{"formula": "ordered In₀.₅Al₀.₅Sb", "sg": "R3m, No. 160", "xc": "r2SCAN with spin–orbit coupling", "remark": "The undoped crystal's own electrons and holes change the coefficient by 10 μV/K or more up to 10¹⁸ per cm³ at 900 K, and the second set's often at heavier doping and lower temperature too. Those values hang on the gap, and on giving electrons and holes the same relaxation time. r2SCAN usually makes a gap too narrow. HSE06 gives these bands a gap of 0.91 eV", "S (undoped, τ ∝ 1/DOS, 600 K) [μV K⁻¹]": -205, "S (undoped, τ ∝ 1/DOS, 900 K) [μV K⁻¹]": -114}
{"formula": "Ir₂BaB₂", "sg": "I4/mmm, No. 139", "xc": "r2SCAN with spin–orbit coupling", "remark": "The undoped crystal's own electrons and holes change the coefficient by 10 μV/K or more up to 10²¹ per cm³ at 300 K, up to 10²¹ at 600 K and up to 10²¹ at 900 K, and the second set's often at heavier doping and lower temperature too. Those values hang on the overlap, and on giving electrons and holes the same relaxation time. r2SCAN can close a real gap. HSE06 gives these bands no gap", "S (undoped, τ ∝ 1/DOS, 300 K) [μV K⁻¹]": 3, "S (undoped, τ ∝ 1/DOS, 600 K) [μV K⁻¹]": 7, "S (undoped, τ ∝ 1/DOS, 900 K) [μV K⁻¹]": 9}
{"formula": "TiMgN₂", "sg": "R3̄m, No. 166", "xc": "r2SCAN with spin–orbit coupling", "remark": "The undoped crystal's own electrons and holes change the coefficient by 10 μV/K or more up to 10¹⁸ per cm³ at 600 K and up to 10¹⁹ at 900 K, and the second set's often at heavier doping and lower temperature too. Those values hang on the gap, and on giving electrons and holes the same relaxation time. r2SCAN usually makes a gap too narrow. HSE06 gives these bands a gap of 1.27 eV", "S (undoped, τ ∝ 1/DOS, 300 K) [μV K⁻¹]": 262, "S (undoped, τ ∝ 1/DOS, 600 K) [μV K⁻¹]": 78, "S (undoped, τ ∝ 1/DOS, 900 K) [μV K⁻¹]": 4}
{"formula": "ZnTe", "sg": "Cmcm", "xc": "r2SCAN with spin–orbit coupling", "remark": "The undoped crystal's own electrons and holes change the coefficient by 10 μV/K or more up to 10²¹ per cm³ at 300 K, up to 10²¹ at 600 K and up to 10²¹ at 900 K, and the second set's often at heavier doping and lower temperature too. Those values hang on the overlap, and on giving electrons and holes the same relaxation time. r2SCAN can close a real gap", "S (undoped, τ ∝ 1/DOS, 300 K) [μV K⁻¹]": 7, "S (undoped, τ ∝ 1/DOS, 600 K) [μV K⁻¹]": 6, "S (undoped, τ ∝ 1/DOS, 900 K) [μV K⁻¹]": -1}
{"formula": "CdGeAsP", "sg": "Cc, No. 9", "xc": "r2SCAN with spin–orbit coupling", "remark": "The undoped crystal's own electrons and holes change the coefficient by 10 μV/K or more up to 10¹⁸ per cm³ at 900 K, and the second set's often at heavier doping and lower temperature too. Those values hang on the gap, and on giving electrons and holes the same relaxation time. r2SCAN usually makes a gap too narrow. HSE06 gives these bands a gap of 1.06 eV", "S (undoped, τ ∝ 1/DOS, 600 K) [μV K⁻¹]": -533, "S (undoped, τ ∝ 1/DOS, 900 K) [μV K⁻¹]": -348}
{"formula": "SnAgY", "sg": "P6₃mc, No. 186", "xc": "r2SCAN with spin–orbit coupling", "remark": "The undoped crystal's own electrons and holes change the coefficient by 10 μV/K or more up to 10²⁰ per cm³ at 300 K, up to 10²⁰ at 600 K and up to 10²¹ at 900 K, and the second set's often at heavier doping and lower temperature too. Those values, of which some even have their sign reversed, hang on the overlap, and on giving electrons and holes the same relaxation time. r2SCAN can close a real gap. HSE06 gives these bands no gap", "S (undoped, τ ∝ 1/DOS, 300 K) [μV K⁻¹]": 12, "S (undoped, τ ∝ 1/DOS, 600 K) [μV K⁻¹]": 26, "S (undoped, τ ∝ 1/DOS, 900 K) [μV K⁻¹]": 28}
{"formula": "LiAsSe2", "sg": "Cc", "xc": "HSE06 with spin–orbit coupling", "S (undoped, τ ∝ 1/DOS, 600 K) [μV K⁻¹]": -797, "S (undoped, τ ∝ 1/DOS, 900 K) [μV K⁻¹]": -628}
{"formula": "BaAgAuSiTe4", "sg": "C2", "xc": "HSE06 with spin–orbit coupling", "S (undoped, τ ∝ 1/DOS, 300 K) [μV K⁻¹]": 217, "S (undoped, τ ∝ 1/DOS, 600 K) [μV K⁻¹]": 110, "S (undoped, τ ∝ 1/DOS, 900 K) [μV K⁻¹]": 79}
{"formula": "Mg₂BaSb₂", "sg": "P3̄m1, No. 164", "xc": "HSE06 with spin–orbit coupling", "S (undoped, τ ∝ 1/DOS, 600 K) [μV K⁻¹]": 429, "S (undoped, τ ∝ 1/DOS, 900 K) [μV K⁻¹]": 240}
{"formula": "InSbSe₃", "sg": "Cmc2₁, No. 36", "xc": "HSE06 with spin–orbit coupling", "S (undoped, τ ∝ 1/DOS, 300 K) [μV K⁻¹]": -617, "S (undoped, τ ∝ 1/DOS, 600 K) [μV K⁻¹]": -353, "S (undoped, τ ∝ 1/DOS, 900 K) [μV K⁻¹]": -264}
{"formula": "ScTlS₂", "sg": "P6₃/mmc, No. 194", "xc": "r2SCAN with spin–orbit coupling", "remark": "The undoped crystal's own electrons and holes change the coefficient by 10 μV/K or more up to 10¹⁸ per cm³ at 900 K, and the second set's often at heavier doping and lower temperature too. Those values hang on the gap, and on giving electrons and holes the same relaxation time. r2SCAN usually makes a gap too narrow. HSE06 gives these bands a gap of 1.27 eV", "S (undoped, τ ∝ 1/DOS, 600 K) [μV K⁻¹]": 820, "S (undoped, τ ∝ 1/DOS, 900 K) [μV K⁻¹]": 553}
{"formula": "orthorhombic ZnCu₂SiS₄", "xc": "r2SCAN with spin–orbit coupling", "S (undoped, τ ∝ 1/DOS, 900 K) [μV K⁻¹]": -982}
{"formula": "Ga3AsTeSe2", "sg": "Cm", "xc": "HSE06 with spin–orbit coupling", "S (undoped, τ ∝ 1/DOS, 600 K) [μV K⁻¹]": -714, "S (undoped, τ ∝ 1/DOS, 900 K) [μV K⁻¹]": -480}
{"formula": "Fe₃Mg₄Yb₄H₂₂", "sg": "P4̄3m, No. 215", "xc": "HSE06 with spin–orbit coupling", "S (undoped, τ ∝ 1/DOS, 900 K) [μV K⁻¹]": -682}
{"formula": "In₆S₇", "sg": "P2₁/m, No. 11", "xc": "HSE06 with spin–orbit coupling", "S (undoped, τ ∝ 1/DOS, 600 K) [μV K⁻¹]": -21, "S (undoped, τ ∝ 1/DOS, 900 K) [μV K⁻¹]": 23}
{"formula": "MgPTe₃", "sg": "C2/m, No. 12", "xc": "HSE06 with spin–orbit coupling", "S (undoped, τ ∝ 1/DOS, 900 K) [μV K⁻¹]": -525}
{"formula": "ZrSc₃Ag₃S₈", "sg": "R3̄m, No. 166", "xc": "r2SCAN with spin–orbit coupling", "S (undoped, τ ∝ 1/DOS, 900 K) [μV K⁻¹]": 362}
{"formula": "Ag₃SbS₄", "sg": "I4̄2m, No. 121", "xc": "r2SCAN with spin–orbit coupling", "remark": "The undoped crystal's own electrons and holes change the coefficient by 10 μV/K or more up to 10¹⁹ per cm³ at 600 K and up to 10¹⁹ at 900 K, and the second set's often at heavier doping and lower temperature too. Those values, of which some even have their sign reversed, hang on the gap, and on giving electrons and holes the same relaxation time. r2SCAN usually makes a gap too narrow. HSE06 gives these bands a gap of 1.16 eV", "S (undoped, τ ∝ 1/DOS, 300 K) [μV K⁻¹]": -752, "S (undoped, τ ∝ 1/DOS, 600 K) [μV K⁻¹]": -344, "S (undoped, τ ∝ 1/DOS, 900 K) [μV K⁻¹]": -210}
{"formula": "Al₂Ag₂Te₃S", "sg": "C2, No. 5", "xc": "r2SCAN with spin–orbit coupling", "S (undoped, τ ∝ 1/DOS, 900 K) [μV K⁻¹]": -912}
{"formula": "GaAl3Sb4", "sg": "P-43m", "xc": "r2SCAN with spin–orbit coupling", "remark": "The undoped crystal's own electrons and holes change the coefficient by 10 μV/K or more up to 10¹⁸ per cm³ at 900 K, and the second set's often at heavier doping and lower temperature too. Those values hang on the gap, and on giving electrons and holes the same relaxation time. r2SCAN usually makes a gap too narrow. HSE06 gives these bands a gap of 0.90 eV", "S (undoped, τ ∝ 1/DOS, 300 K) [μV K⁻¹]": -945, "S (undoped, τ ∝ 1/DOS, 600 K) [μV K⁻¹]": -488, "S (undoped, τ ∝ 1/DOS, 900 K) [μV K⁻¹]": -325}
{"formula": "MgSnSb2", "sg": "I-42d", "xc": "HSE06 with spin–orbit coupling", "S (undoped, τ ∝ 1/DOS, 600 K) [μV K⁻¹]": -676, "S (undoped, τ ∝ 1/DOS, 900 K) [μV K⁻¹]": -403}
{"formula": "SnZnCu₂Te₂Se₂", "sg": "C2, No. 5", "xc": "HSE06 with spin–orbit coupling", "S (undoped, τ ∝ 1/DOS, 300 K) [μV K⁻¹]": -822, "S (undoped, τ ∝ 1/DOS, 600 K) [μV K⁻¹]": -404, "S (undoped, τ ∝ 1/DOS, 900 K) [μV K⁻¹]": -269}
{"formula": "AgScHfS4", "sg": "Imma", "xc": "r2SCAN with spin–orbit coupling", "remark": "The undoped crystal's own electrons and holes change the coefficient by 10 μV/K or more up to 10¹⁸ per cm³ at 900 K, and the second set's often at heavier doping and lower temperature too. Those values hang on the gap, and on giving electrons and holes the same relaxation time. r2SCAN usually makes a gap too narrow. HSE06 gives these bands a gap of 1.55 eV", "S (undoped, τ ∝ 1/DOS, 600 K) [μV K⁻¹]": -486, "S (undoped, τ ∝ 1/DOS, 900 K) [μV K⁻¹]": -312}
{"formula": "PtGeS₃", "sg": "C2/m, No. 12", "xc": "r2SCAN with spin–orbit coupling", "S (undoped, τ ∝ 1/DOS, 900 K) [μV K⁻¹]": -719}